[DFT (r2SCAN)] Zn2Ag3Tm (space group #20): density = 9.87 g/cm³, states at Fermi level = 0.08 per eV per atom
[DFT (r2SCAN)] CuRe2O8 (space group C2/m): volume = 15.7 Å³/atom